Simulation summary

Crystal & Symmetry & System & Method & Remark & Result \\
\hline
ordered In0.25Ga0.75S & P3m1, No. 156 & Sb-for-S substitution (site 1 of 4), 1 in 16 & HSE06+D3(BJ) & doubtful & calculated largest energy gap near the Fermi level 1.075 eV; net μ_spin per cell 0.000 μ_B; max. atomic spin moment ms 0.000 μ_B \\
CdTe & Imm2 & Sb substituting for Te, under +1% of biaxial strain in the (110) plane, 1 in 16 & PBEsol & - & a 4.529 Å; b 4.637 Å; unit-cell parameter c 6.558 Å; average distance from the dopant site to its 4 nearest neighbors 2.745 Å; change in cell volume per atom -0.389 % \\
Cu2Ca3O4Cl2 & I4/mmm, No. 139 & neutral F in an interstitial position, 44-atom cell, from the pure elements & PBE & - & formation energy E_f -1.39 eV \\
divanadium hydride & I4_1/amd, No. 141 & - & vdW-DF-cx & - & near-Fermi-level density of states (DOS, window half-width ≈ 0.4 eV) 0.668 states/eV per atom \\
Cu5Ni2(100) surface & C2/m, No. 12 & 12.4 Å film & vdW-DF-C09 & - & near-Fermi-level density of states (DOS, window half-width ≈ 0.2 eV) 0.628 states/eV per atom \\
AlGa2PAs2 & P3m1, No. 156 & neutral Ga on the As site (next to 4 Ga), 24-atom cell, from the pure elements & PET-MAD-S 1.6+D3(BJ) (machine-learned potential) & - & formation energy E_f 2.20 eV \\
MoTaS4 & P-6m2, No. 187 & neutral Ta on the Mo site, 24-atom cell, from the pure elements & optB88-vdW & doubtful: it includes the strain energy of another functional's geometry & formation energy E_f -0.63 eV \\
LuTe2 & P4/nmm, No. 129 & neutral native Lu interstitial, 24-atom cell & PBE & - & near-Fermi-level density of states (DOS, window half-width ≈ 0.4 eV) 0.341 states/eV per atom \\
SnGeSi(100) surface & C2/m, No. 12 & 12.4 Å film, hydrogen-capped & r2SCAN & - & VBM depth below vacuum 4.53 eV \\
SnSi2GeO8 & C2 & - & PBEsol & - & ΔHf -2.19 eV per atom \\
silver indium telluride(11-20) surface & R3m, No. 160 & 4.4 Å film & PBEsol & - & E_vac − E_CBM 3.96 eV \\
Al3Sb2P(100) surface & I-4m2, No. 119 & 10.6 Å film & PBE & - & average nearest-neighbor distance 2.526 Å; film thickness (nucleus to nucleus) 9.206 Å; shortest interatomic contact 2.357 Å \\
zinc blende BiTl(110) surface & - & 14.5 Å film & rVV10 & doubtful: it includes the strain energy of another functional's geometry & surface energy γ 0.28 J/m² \\
SrCdBr4 & - & sheet & LDA & - & E_vac − E_CBM 4.59 eV \\
MnP-type tungsten phosphide(100) surface & - & 11.5 Å film & PBE & - & surface energy γ 2.22 J/m² \\
ZrTiNbN3 & Imm2 & (010) surface, 8.8 Å film & PBEsol & - & workfunction 2.71 eV \\
Si2CGe & Pmn2_1, No. 31 & neutral Si on the C site, 32-atom cell & PBE & - & average outward displacement of the defect's nearest neighbors 0.301 Å; largest host-atom relaxation distance 0.313 Å \\
V3RuCo2Si3 & Imm2 & (100) surface, 3.9 Å film & PBEsol & - & workfunction 4.46 eV \\
Zn2MgCdSe2Te2 & Cmm2, No. 35 & - & PBEsol & - & effective mass of electrons 0.09 m0 \\
PdTaNbS6 & Cm & sheet, 1 layer & PBE+D3(BJ) & - & average nearest-neighbor distance 2.403 Å; distance between the outermost atomic planes 3.673 Å; a 3.244 Å; b 18.07 Å \\
BaPd2As2 & P2/m & - & PBEsol & - & a 4.331 Å; b 4.331 Å; unit-cell parameter c 5.601 Å \\
AlGaInP3(11-20) surface & P3m1, No. 156 & 5.9 Å film & PBE+D3 & - & calculated Eg 0.56 eV \\
SnPbGe2Bi4Te10 & P1 & - & PET-OMAD-S (machine-learned potential) & - & GH 16.45 GPa; isotropic Young's modulus in the Voigt–Reuss–Hill (VRH) scheme 41.83 GPa; highest Gamma-point phonon wavenumber of the calculated cell 150.6 cm^-1; energy of mixing ΔE_mix (reference states: SnGeBi2Te5 and PbGeBi2Te5, both in space group P1) 0.400 meV/atom; Poisson's ratio from the Hill-averaged bulk and shear moduli 0.271; longitudinal sound velocity vl (polycrystalline) 2.677 km/s \\
MoTe2 & P21/m & sheet, 1 layer & PET-OMat-S (machine-learned potential) & doubtful: it includes the strain energy of another functional's geometry & ΔHf -0.26 eV per atom \\
GaS & R-3m & sheet, 2 layers & PBE+D3 & - & E_vac − E_CBM 3.51 eV \\
SrBiSbO6 & P312 & - & PBEsol+D3(BJ) & - & cell volume per atom 15.3 Å³/atom \\
Al3Mo3SiGe2 & C2, No. 5 & - & PET-OMat-S (machine-learned potential) & - & cell volume per atom 14.9 Å³/atom \\
CrMo2(110) surface & I4/mmm, No. 139 & 4.3 Å film & rVV10 & doubtful & workfunction 4.70 eV \\
TaZr3C4 & Pm-3m, No. 221 & - & PBEsol & - & calculated Eg 0.00 eV \\
ordered In0.5Al0.5N & R3m, No. 160 & - & PET-MAD-S 1.6 (machine-learned potential) & - & ΔHf -0.76 eV per atom \\
SnGeSeTe & Pm & sheet, 2 layers & PBE & doubtful & VBM depth below vacuum 4.77 eV \\
Pb3C2Ge & P3m1, No. 156 & - & WC & - & near-Fermi-level density of states (DOS, window half-width ≈ 0.2 eV) 0.235 states/eV per atom \\